formula, space group, system, functional, remark, WF [eV]
(10-10) Mg3Y3PtSi2 surface, P-62m, 12.4 Å film, LDA, -, 2.68
HfZrMo, I4mm, "(100) surface, 8.4 Å film", GGA-PBEsol, -, 3.43
(100) Ti7Rh surface, Immm, 6.1 Å film, HSE06, -, 3.48
(100) Ta2Nb4CN5 surface, C2/m, 5.6 Å film, MS-B86bl, -, 3.23
Mg2AuAg, -, "film with its surfaces parallel to the (110) planes, about 9 Å thick, with Pd for the outermost Ag", GGA-PBEsol, "doubtful: the k-mesh, or the interpolation on it, may be too coarse", 4.07
(10-10) Pd6Ge2S surface, P-62m, 12.0 Å film, r²SCAN, -, 4.71
(100) Ag2Cu3 surface, P4/mmm, 9.7 Å film, LDA, -, 4.72
(001) Pd2In surface, Pnma, 8.2 Å film, r²SCAN, -, 4.39
Ca2Au2Al, -, "film with its surfaces parallel to the (100) planes, about 15 Å thick (on the ordered crystal's own axes), with Hg for the outermost Au", HSE06, -, 2.74
(100) TbNi2Ge2 surface, I4/mmm, 4.0 Å film, GGA-PBEsol, -, 4.28
Ti6C5, -, "film with its surfaces parallel to the (110) planes, about 9 Å thick, with Zr for the outermost Ti", GGA-PBEsol, -, 2.39
(001) SrAgBi surface, P4/nmm, 15.0 Å film, r2SCAN+D3(BJ), -, 2.41